Calculations on TiSiC2 [P3m1] with GGA-PBEsol (remark: doubtful) yield a hole mass (harmonic mean over directions) of 1.879 m_e.

Calculations on Na2Mn3Ge5O14 [P-1, No. 2] with PBE+U yield a largest spin moment on one atom of 4.600 μB.

With PET-OMAD-S (machine-learned potential), we obtain for GaAlAsSb [C2/m, No. 12] a shear modulus (Hill average) of 31.35 GPa, a Young's modulus (Hill average) of 81.67 GPa, a Poisson's ratio (Hill average) of 0.302, a longitudinal speed of sound in a polycrystal of 4.289 km/s, a transverse speed of sound in a polycrystal of 2.283 km/s and an elastic Debye temperature of 278.6 K.

Calculations on ZrTi3Si3Ge [Pm] with GGA-PBE yield a volume of 16.1 Å³ per atom.